DFT results

Task: estimate the PET-MAD-S 1.6 (machine-learned potential) result for Rb2K2Zn2SiGe (Cm) (Cm order with 50% unlike pairs).
Answer: average volume per atom 33 Å³ per atom

Task: estimate the DFT (r2SCAN) result for Ag$_6$CuSb$_2$ (No. 189).
Answer: average volume per atom 20 Å³ per atom

Task: estimate the PET-OMAD-S (machine-learned potential) result for LN-type TiZnO$_3$ (+3.6% [0001] uniaxial strain).
Answer: strain-induced change in total energy 7.499 meV per atom and σ$_{uniaxial}$ (tensile > 0) 6.464 GPa

Q: What does DFT (r2SCAN) give for RhMn$_3$Ti$_4$ (No. 123) (-3% [110] uniaxial strain)?
A: The strain-induced change in total energy is 7.640 meV per atom and the σ$_{uniaxial}$ (tensile > 0) is -5.778 GPa.

Q: What does hybrid DFT (HSE06) give for Pb$_3$ZrPd$_2$ (No. 42)?
A: The wavenumber of the lowest-lying optical phonon at the Brillouin zone centre (negative if imaginary) is 47.12 cm⁻¹.

Task: estimate the DFT (r2SCAN) result for Gd$_2$BaSe$_3$ (No. 164) (in the unit cell of BaLa$_2$Se$_3$).
Answer: transverse wave speed c$_T$ in a polycrystalline solid 2.007 km s⁻¹ and Debye characteristic temperature from elastic data 211.3 K

Q: What does N12 give for Ag$_3$Hf$_5$ (No. 123)?
A: The calculated E$_g$ is 0.0 eV.

Task: estimate the PET-OMat-S (machine-learned potential) result for PdMnN$_2$ (No. 122).
Answer: bulk modulus 198 GPa